DFT results

gaseous As(O)H⁻, doublet, anion of: hydridooxoarsenic; ωB97X-D3(BJ); zero-point energy correction: 0.219 eV
intermetallic KAu₅ (P6/mmm), r2SCAN-optimized geometry; r2SCAN + Boltzmann transport with a constant mean free path (remark: this method missed its lab check); apparent carrier density 1/(e·abs(⟨R_H⟩)) at 295 K: 2.11 ×10²² cm⁻³; μ_Hall/ℓ (T = 295 K, MFP ℓ in nm): 1.71 cm²/(V s)